DFT results

Compound & Space group & Theory & Computed E$_{g}$^dir − E$_{g}$ (DD-RSH-CAM) [eV] \\
\hline
Cu2BeSiTe4 & I-4 & DD-RSH-CAM with spin-orbit coupling & 0.36 \\